First-principles data

| Formula | Method | Remark | Length of the breaking Co-C bond in the transition state [Å] | Transition-state imaginary-mode wavenumber with immobile slab atoms, sign dropped [cm⁻¹] | Total net Bader charge of the adsorbed species in the TS geometry [e] | E_ZPE(TS) − E_ZPE(IS) [eV] |
|---|---|---|---|---|---|---|
| the reaction Co(CO)* → Co* + CO* on Al/Co-terminated CoAl(110) | rev-vdW-DF2 | the program warned about an electronic state | 2.19 | 54 | -0.78 | -0.01 |